| compound | symmetry | case | method | remark | result |
|---|---|---|---|---|---|
| α-cristobalite SiO₂(101) with 4.9 Q3 silanols (single Si-OH) per nm² | - | reaction O-WF5* + BEt3 → O-WEtF4* + BEt2F (ligand swap with a co-reactant; following O-H* + WF6 → O-WF5* + HF; the grafted W is bonded to one O of the surface), 1.63 nm² surface cell | rev-vdW-DF2//r2SCAN+rVV10 | not checked against measurements | reactant adsorption energy (negative if bound) -0.49 eV; ΔE_rxn from the separated reactants to the separated products 0.16 eV; reaction energy ΔE, separated reactants → separated products, at the most favorable site found 0.01 eV; product-complex energy relative to the separated reactants (products adsorbed, not yet desorbed) -0.15 eV; energy of desorption of the gaseous product 0.32 eV |
| substitutional Ag on the W site in amorphous W₂C | - | averaged over sites | DFT-r2SCAN | not checked against measurements; a learned potential made the glass | substitution energy with bulk Ag and bulk W as reference states 1.69 eV |
| silicon dangling bond with two Si neighbors and one O neighbor, near the interface of a HfO₂/SiO₂ bilayer on Si(001) | - | 0.6 Å into the Si from interface 1, the upper (001) face of Si against SiO2, total charge 0, reaction: Si• + H2S → Si-SH + H | LC-ωPBE | one path at one site in one model; the released atom ends up bonded, not free; more than one step, with one saddle converged; not checked against measurements | transition-state energy relative to the isolated neutral dangling bond and gas-phase H₂S 1.35 eV |
| amorphous InGaZnO₄ | - | O atom (bonded to 2 In and 1 Ga; 3.29 Å from the defect) at an O vacancy holding one H (charge +1; as H on metal; the missing O was bonded to 2 In and 1 Zn; nearest metals In at 2.0 Å, In at 2.2 Å, Zn at 2.6 Å, Ga at 3.4 Å and Ga at 3.6 Å) | DFT-r2SCAN | not checked against measurements; a learned potential made the glass; includes a lasting rearrangement of the glass; without the cell's charged background, about 0.2 eV higher per unit of positive charge; with the core hole its sign may differ | initial-state chemical shift of the O 1s binding energy from its mean in the defect-free film -0.32 eV; initial-state contribution to the O 1s binding energy shift, referenced to the same atom with no defect present 0.17 eV |
| non-crystalline Al₂O₃ with 7.2 surface OH groups per square nanometer | - | MoO2Cl2 adsorbed on a full inhibitor layer of pyrrole (bound by pyrrole + OH* → C4H4N* + H2O; 2.7 per nm²), less one molecule per cell,, 1.11 nm² supercell | transition-state theory on r2SCAN+rVV10 | not checked against measurements; one patch of a glass that a learned potential made; the slab has a lower form; with estimated vibrations | activation energy for molecular desorption from the Arrhenius equation at 400 °C 1.10 eV; log10 of the prefactor of molecular desorption in s⁻¹ at 400 °C 17.3; 250 °C rate constant for desorption as the intact molecule, as log10(k/s⁻¹) 6.7; 400 °C rate constant for desorption as the intact molecule, as log10(k/s⁻¹) 9.1; 550 °C rate constant for desorption as the intact molecule, as log10(k/s⁻¹) 10.6 |
| LiF(100) | - | reaction Li(CO)2* + F* → Li vacancy + LiF(CO)2(g) at a top Li atom (originally bonded to 5 F), 1.18 nm² cell | ωB97M-V//r2SCAN+rVV10 | not checked against measurements; a state may be metastable | energy required for desorption of the etch product 2.04 eV |
| amorphous gallium-zinc oxide (1:1 Ga:Zn) | - | Zn atom (with a share of the trapped electrons; neighbours O at 1.98, 1.98 and 2.29 Å; nearest metal Zn at 2.51 Å; 2.93 Å from the defect) at interstitial H (charge -1; as a hydroxyl; nearest metals Ga at 2.3 Å, Zn at 2.5 Å, Zn at 2.8 Å, Zn at 2.9 Å and Zn at 3.0 Å) | HSE06 on r2SCAN geometries | such values missed their lab check; a learned potential made the glass; metals trap two of the electrons, and in HSE06 such forms are almost never as stable as charge +1; includes a lasting rearrangement of the glass | electric quadrupole interaction constant C_Q(⁶⁷Zn) 24.9 MHz; η_Q 0.62 |
| amorphous In-Ga-Zn-O (In:Ga:Zn = 1:4:1) | - | O atom (bonded to 2 In and 1 Ga; 2.58 Å from the defect) at interstitial H (charge +1; as a hydroxyl; nearest metals Ga at 2.5 Å, Zn at 2.5 Å, In at 3.0 Å, Ga at 3.4 Å and In at 3.4 Å) | LAK on r2SCAN geometries | such values missed their lab check; a learned potential made the glass | NQCC C_Q for ¹⁷O 3.94 MHz |
| hydrogenated amorphous silicon carbide (a-SiC:H, 42 at.% H, Si₄₀C₄₄H₆₀ cell) | - | one HCl molecule, at the bottleneck of one simulation cell, centered 1.55 Å from the nearest atom of the unperturbed glass, shortest guest–host contact H···H 1.39 Å | PBE0-D3(BJ) on r2SCAN+rVV10 geometries | not checked against measurements; the glass is a bond-switching model; for the intact gas, which may also react with the glass | E_a for permeation (highest transition state on the easiest route through the glass vs. the free gas) 1.20 eV; diffusion barrier (highest point on the lowest-barrier path through the glass, relative to the lowest-energy site) 1.38 eV |
| gaseous CH2FBr⁻ | - | doublet, in loosely held pieces, anion of: bromofluoromethane | ωB97X-D3(BJ) | - | Hirshfeld charge on C -0.06 e; Hirshfeld charge on each H atom 0.04 e; Hirshfeld charge on F -0.13 e; Hirshfeld charge on Br -0.87 e; Hirshfeld ρ_s(C) 0.77; Hirshfeld spin population ρ_spin of each H 0.05 |
| amorphous In-Ga-Zn oxide (In:Ga:Zn = 3:1:1) | - | O atom (bonded to 4 In; 3.07 Å from the defect) at interstitial H (charge +1; as a hydroxyl; nearest metals In at 2.5 Å, Zn at 2.6 Å, In at 2.8 Å, In at 2.8 Å and Zn at 2.8 Å) | DFT-r2SCAN | such values missed their lab check; a learned potential made the glass; includes a lasting rearrangement of the glass | NQCC C_Q for ¹⁷O 3.49 MHz; η_Q 0.07 |
| formation of [Co(C₂H₆O₇P₂)(H₂O)₄]⁺ from [Co(H₂O)₆]³⁺ and C₂H₆O₇P₂²⁻ in aqueous solution with release of 2 H₂O | - | ligand, in any protonation state: 1-hydroxyethane-1,1-diphosphonate | r2SCAN-D4/SMD//B3LYP-D4 with 12 explicit outer waters | the same calculation in ωB97M-V/SMD missed its lab check; the method's mean absolute error on like measurements is 1.9 log units | log K for binding at 25 °C 8.5 |
| initially bare Mo(110), then modified (added Br: 4.8 per nm²) | - | recoil ejection of Br from the surface, kick along the outward normal to the Br atom, which has 3 Br-Mo bonds to the surface and is outermost, 0.84 nm² cell at 0 K | r2SCAN molecular dynamics | this method missed its lab check on differences between elements' cohesive energies; the fragment may still share charge with the slab where its flight was stopped | recoil energy at the ejection threshold 4.23 eV; ratio of the threshold recoil energy T_th to the fixed-atom removal energy E_rem 1.03 |
| SiF₂Cl⁺ + I + 2e⁻ channel in electron ionization of gaseous SiF₂ClI | - | - | CCSD(T)//ωB97X-D3(BJ) | not checked against measurements | thermochemical threshold E_th(0 K) 11.79 eV |
| solid W(C11H19N2)2(NtBu)2 (C11H19N2 has SMILES CC(C)(C)c1cc(C(C)(C)C)[n-]n1) | - | molecular crystal, space group P21/c, Z = 4 in the primitive cell | r2SCAN-D4//rev-vdW-DF2 | the same calculation in rev-vdW-DF2 missed its lab check on differences between like compounds | electronic sublimation energy (no vibrational corrections) 129.9 kJ mol⁻¹; latent heat of sublimation at 298 K, estimated by subtracting 2RT from the static energy 124.9 kJ mol⁻¹; D4 dispersion correction to the static sublimation energy 102.2 kJ mol⁻¹ |
| amorphous indium-zinc oxide (5:1 In:Zn) | - | interstitial H (charge 0; as H on metal; nearest metals In at 2.0 Å, In at 2.1 Å, Zn at 3.1 Å, In at 3.2 Å and In at 3.5 Å) | DFT-r2SCAN | not checked against measurements; a learned potential made the glass; the structure isn't a minimum in HSE06; this form is never the stable one in HSE06 | rms EPR linewidth ΔB_rms (whole pattern, In, Ga and H hyperfine structure) 48.8 mT; rms width of the whole ESR spectrum from In, Ga and H hyperfine coupling with the dominant nucleus omitted 34.7 mT; spin delocalization (participation ratio, fraction of the ~170-atom cell) 0.036 |
| self-trapped-hole peroxide center with net charge +2 in amorphous Ga-Zn mixed oxide ([Ga]:[Zn] = 2:1) | - | within a few angstroms of a valence-band-edge oxygen atom, originally with zinc neighbors at 1.86, 1.87 and 1.90 Å, Fermi energy at the conduction band edge, with respect to the perfect film | DFT-HSE06 | a learned potential made the glass; not checked against measurements, and a related check on crystals missed; one site in one model | formation energy in charge state +2 4.78 eV |
| gas-phase ligand exchange RhCp(CO)2 + Al(CH3)3 → Rh(CH3)(CO)2 + Al(CH3)2Cp | - | - | transition-state theory with Eckart tunneling on ωB97M-V//ωB97X-D3(BJ) | not checked against measurements; in ωB97M-V at 300 °C it's limited by the products' separation, so only an upper bound; part of the path wasn't followed, so the barrier may be higher | base-10 logarithm of the high-pressure-limit probability of reaction per collision at 100 °C -19.9; base-10 logarithm of the high-pressure-limit probability of reaction per collision at 200 °C -15.5; base-10 logarithm of the high-pressure-limit probability of reaction per collision at 300 °C -12.7; base-10 logarithm of the high-pressure-limit probability of reaction per collision at 400 °C -11.2 |
| Al₃Ni₂ | P3̄m1 | diffusion of interstitial carbon, highest-D direction, (001) in-plane, exposed to CH₄ and H₂ each at 1 bar, Henrian behavior and no compound precipitation assumed | RPBE + harmonic transition-state theory on rescaled r2SCAN geometries and vibrations | not checked against measurements | common logarithm of the permeability coefficient in atoms per metre per second at 100 °C -29.0; common logarithm of the permeability coefficient in atoms per metre per second at 400 °C -3.7; common logarithm of the permeability coefficient in atoms per metre per second at 800 °C 8.3 |
| clean Rh(111) | - | S atom (bonded to 2 H, and to 2 Rh of the surface) of intact adsorbed H2S, adsorbed at an areal density of 1.01/nm² | r2SCAN+rVV10 | at best metastable, as a reacted form is lower | bond length d(S-H) 1.36 Å; S–Rh bond length to the surface 2.25 Å; height z (z = 0 at the top heavy atom of the adsorbate-free surface) 1.9 Å |
| sinoite (disilicon dinitride oxide) | - | silicon-site vacancy, charge -1, spin 1/2, about C1 symmetry, nucleus: N with 2 Si at 1.71 Å, with the most spin | DFT-HSE06 | this charge is never the stable one | p-projected spin magnetization within the atom's PAW sphere 0.538 electrons |
| near-interfacial Si-site C in the SiO₂/4H-SiC(11̄00) system | - | 1.1 Å into the 4H-SiC from interface 1, at a site bonded to 3 C + 1 O | DFT-HSE06 | one site in one model; this method missed its lab check | isotropic C1̄3 hyperfine coupling of the atom with the most spin at charge state +1 80.8 MHz |
| K adatom on a free-standing 1H-MoTe₂ monolayer containing a single top-layer Te vacancy | - | - | r2SCAN+rVV10 | this method missed its lab check | binding energy at the most stable site, relative to the free atom (positive = bound) 2.67 eV; E_TS − E_free atom for penetration through the sheet 2.91 eV; energy of the K atom at its global minimum site, bulk K as reference -1.74 eV; transition-state energy of through-layer migration, bulk potassium as reference 3.83 eV; energy relative to an adatom on the pristine sheet at its deepest site -1.15 eV; energy at the top of the pass-through path measured from the adatom state on the pristine monolayer 4.43 eV |
| gaseous TeCl(OEt) | - | name: chloro(ethoxo)tellurium | binary-encounter-Bethe (BEB) theory on Hartree-Fock orbitals with an ωB97M-V threshold | not checked against measurements | maximum total electron-impact ionization cross section 14.3 Å²; electron ionization (EI) cross-section peak energy 71 eV |
| amorphous In-Ga-Zn-O (In:Ga:Zn = 1:1:2) | - | O atom (neighbours Ga at 1.84 Å (which has 4 O), Zn at 2.03 Å (4 O), In at 2.22 Å (5 O), Zn at 2.25 Å (4 O); 3.79 Å from the defect) at an O vacancy holding one H (charge -1; as H on metal; the missing O was bonded to 2 In and 2 Zn; nearest metals Zn at 1.6 Å, In at 1.9 Å, Zn at 2.3 Å, In at 2.8 Å and Zn at 3.5 Å) | LAK ΔSCF on r2SCAN geometries | not checked against measurements; a learned potential made the glass; metals trap two of the electrons, and in HSE06 such forms are almost never as stable as charge +1; without the cell's charged background, about 0.2 eV higher per unit of positive charge | E_B(O 1s) − ⟨E_B(O 1s, defect-free film)⟩ 0.39 eV |
| N–Ge pair (neutral atoms, isolated) | - | lowest state found, referenced to the free atoms | scalar-relativistic CCSD(T) | not checked against measurements | V(r = 0.4 Å) 889.0 eV; V(r = 0.45 Å) 626.9 eV; V(r = 0.5 Å) 452.3 eV; V(r = 0.6 Å) 250.9 eV; V(r = 0.7 Å) 148.8 eV; V(r = 0.8 Å) 90.91 eV |
| interstitial O₂ in an amorphous In–Ga–Zn oxide with atomic ratio In:Ga:Zn = 3:1:2 | - | void-adjacent site where it sits as triplet O₂ in charge state 0, neither O bonded to a metal, E_F at the CBM, relative to O₂ gas | HSE06 (relaxed in HSE06) | a learned potential made the glass; not checked against measurements, and a related check on crystals missed; without dispersion; one site in one model | formation energy in charge state 0 1.68 eV |
| the aqueous cleavage of the Si-O bond of SiH(OH)2-OSiH3 (a cluster model of hydrogen silsesquioxane) by acid hydrolysis with H3O⁺ | - | 3 further explicit waters, etchant at 1 mol/L, associative path | B3LYP-D4/C-PCM | this method missed its lab check; probably too high, as the hydronium must stay beside the bond | Gibbs energy change at 25 °C on going from the structure at the foot of the ωB97M-V barrier to the one at its top 93.4 kJ mol⁻¹ |
| the reaction SiH2N(C(CH3)(NCH(CH3)2))(CH(CH3)2)* → iPr-amd* + SiH2* on Si-terminated NiSi2(111) | - | iPr-amd: N,N'-diisopropylacetamidinate | optB88-vdW//rev-vdW-DF2 | the same calculation in rev-vdW-DF2 missed its lab check | forward barrier E_a,fwd, referenced to the adsorbed reactant 0.75 eV |
| polar orthorhombic (Pca21) Hf₀.₅Zr₀.₅O₂ with Gd on 6.25% of the cation sites and compensating vacancies on 1.56% of the O sites | - | Hf₁₅Zr₁₅Gd₂O₆₃ SQS supercell, one configuration, matched to the polar phase's (111) plane at -3% biaxial strain, own lowest-energy orientation | DFT-r2SCAN | not checked against measurements | pseudocubic short-axis length 5.037 Å; intermediate pseudocubic lattice parameter 5.074 Å; longest cell edge in the pseudocubic setting 5.211 Å |
| Si3Ge (P-4m2) with Bi on 0.694% of the Si sites (2.5×10²⁰ cm⁻³) | - | ordered alloy, periodic array of neutral dopants, site beside 2 Si and 2 Ge, at the undoped r2SCAN lattice, site symmetry mm2, no spin-orbit coupling | TASK on r2SCAN geometries | the same calculation in HSE06 missed its lab check; another form is close in energy, and other methods may prefer it; the sampled k-points may miss some valleys | Fermi level position with respect to the valence band edge (E_F − E_v) 1.031 eV; m*_e,opt 0.456 m_0; plasma energy E_p without background dielectric screening 0.871 eV |
| amorphous HfO2 with 6.7 OH per nm² | - | reaction HfCl4 → HfCl3* + Cl* at a full inhibitor layer of methanesulfonic acid (bound by MeSO3H + OH* → CH3SO3* + H2O; 4.2 per nm²), less one molecule per cell,, 1.19 nm² cell | r2SCAN+rVV10 | one patch of a glass that a learned potential made; the reference layer relaxed to a lower form | smaller reactive Hf-O separation at the transition state 2.19 Å; longer of the two Hf-O distances involved in the reaction at the transition state 2.38 Å; smaller reactive Cl-Hf separation at the transition state 2.65 Å; longer of the two Cl-Hf distances involved in the reaction at the transition state 2.96 Å |